Calculated properties

Q: What does r²SCAN with HSE06 band edges give for an Au interstitial in rhombohedral AlLaO3 (remark: a lower state may be missing; a charge may not be stable; such peaks were too low in GaN)?
A: The PL peak position for radiative electron capture by the +2 charge state is 1.73 eV.

Task: estimate the r²SCAN with HSE06 band edges + a polaron self-interaction correction result for a substitutional Bi impurity at the Zn site in Zn7MgSe8 in F-43m (an ordered alloy, on the 4b site with 4 Se neighbours at a mean 2.47 Å) (remark: such peaks were too low in GaN).
Answer: Eem (radiative h⁺ capture, initial charge 0) 1.37 eV